DD-PBE0 on HSE06 geometries predicts that the Bi_Si–Zn_Si pair in diamond cubic Si in Fd-3m (charge 0, spin 1/2, about Cs symmetry, nucleus: Bi with 3 Si at 2.61 to 2.63 Å and 1 Zn at 2.66 Å, part of the defect, 3.82 Å from the atom with the most spin) (remark: probably depends on the cell's size) has a net spin on the atom (in its Voronoi cell) of 0.009 electrons. HSE06 hybrid DFT gives the point defect Hg_Si in β-Si3N4 (charge +1, spin 3/2, about C1 symmetry, nucleus: Si with 4 N at 1.71 to 1.74 Å, 1.74 Å from the atom with the most spin, the lower in isotropic coupling's size of 2 such) (remark: the ground state is unsure) a net spin on the atom (in its Voronoi cell) of 0.005 electrons, a net s spin on the atom (in its PAW sphere) of -0.003 electrons, a net p spin on the atom (in its PAW sphere) of -0.007 electrons and a net d spin on the atom (in its PAW sphere) of 0.008 electrons. HSE06 hybrid DFT gives the point defect In_Sn in cassiterite (SnO2) (charge 0, spin 1/2, about Cs symmetry, nucleus: Sn with 6 O at 2.06 to 2.08 Å, 4.78 Å from the atom with the most spin, mean of 2 alike) a net spin on the atom (in its Voronoi cell) of 0.000 electrons and a net d spin on the atom (in its PAW sphere) of 0.001 electrons. r2SCAN on HSE06 geometries gives Mg on C's site next to O on C's site in C in Fd-3m (charge -1, spin 1/2, about Cs symmetry, nucleus: C with 4 C at 1.53 to 1.55 Å, 2.34 Å from the atom with the most spin) a net spin on the atom (in its Voronoi cell) of 0.026 electrons. HSE06 hybrid DFT predicts that a pair made of Si-site vanadium and a F interstitial in 4H-SiC (4H polytype, charge -2, spin 1, on the hexagonal site of Si, about Cs symmetry, nucleus: V with 1 F at 1.92 Å and 4 C at 2.03 to 2.09 Å, part of the defect and with the most spin) has a net spin on the atom (in its Voronoi cell) of 1.867 electrons, a net s spin on the atom (in its PAW sphere) of 0.015 electrons, a net p spin on the atom (in its PAW sphere) of 0.010 electrons and a net d spin on the atom (in its PAW sphere) of 1.815 electrons. HSE06 hybrid DFT predicts that Ge-site vanadium in rutile GeO2 (charge 0, spin 1/2, about D2h symmetry, nucleus: V with 6 O at 1.91 to 1.92 Å, part of the defect and with the most spin) has a net spin on the atom (in its Voronoi cell) of 0.985 electrons, a net s spin on the atom (in its PAW sphere) of 0.007 electrons, a net p spin on the atom (in its PAW sphere) of 0.010 electrons and a net d spin on the atom (in its PAW sphere) of 0.977 electrons. r2SCAN on HSE06 geometries gives the Ca_Hf–Cu_i pair in monoclinic HfO2 in P2_1/c (charge 0, spin 1/2, about C1 symmetry, nucleus: Hf with 7 O at 2.05 to 2.22 Å and 1 Cu at 2.58 Å, 2.58 Å from the atom with the most spin) a net spin on the atom (in its Voronoi cell) of -0.006 electrons. r2SCAN on HSE06 geometries gives Ga on As's site next to Te on As's site in zinc-blende GaAs in F-43m (charge 0, spin 1/2, about Cs symmetry, nucleus: Ga with 1 Ga at 2.39 Å, 2 As at 2.44 Å and 1 Te at 2.77 Å, 2.39 Å from the atom with the most spin) a net spin on the atom (in its Voronoi cell) of 0.041 electrons. HSE06 hybrid DFT gives the F_O–Li_Ga pair in beta-Ga2O3 in C2/m (charge +1, spin 1, on the Ga site with 4 O at a mean 1.84 Å and the O site with 3 Ga at a mean 1.91 Å, about Cs symmetry, nucleus: Ga with 4 O at 1.83 to 1.86 Å, 3.27 Å from the atom with the most spin) a net spin on the atom (in its Voronoi cell) of -0.004 electrons, a net s spin on the atom (in its PAW sphere) of -0.002 electrons, a net p spin on the atom (in its PAW sphere) of -0.003 electrons and a net d spin on the atom (in its PAW sphere) of 0.001 electrons. r2SCAN on HSE06 geometries predicts that the point defect Ag_Hf in ordered Hf0.5Zr0.5O2 in Pc (polar orthorhombic phase, Hf and Zr in alternate (001) planes, charge -2, spin 1/2, about C1 symmetry, nucleus: Ag with 5 O at 2.10 to 2.43 Å, part of the defect and with the most spin) has a net spin on the atom (in its Voronoi cell) of 0.480 electrons. DD-PBE0 on HSE06 geometries gives the O_P–Zn_Ga pair in cubic GaP (charge -1, spin 1/2, about Cs symmetry, nucleus: P with 4 Ga at 2.35 to 2.39 Å, 2.39 Å from the atom with the most spin) (remark: this charge is never the stable one) a net spin on the atom (in its Voronoi cell) of 0.055 electrons. HSE06 hybrid DFT gives the Al_Zr–F_i pair in m-ZrO2 (charge -1, spin 1/2, about C1 symmetry, nucleus: F with 3 Zr at 2.15 to 2.64 Å and 3 O at 2.40 to 2.44 Å, part of the defect, 2.4 Å from the atom with the most spin) (remark: this charge is never the stable one) a net spin on the atom (in its Voronoi cell) of 0.000 electrons and a net p spin on the atom (in its PAW sphere) of 0.001 electrons.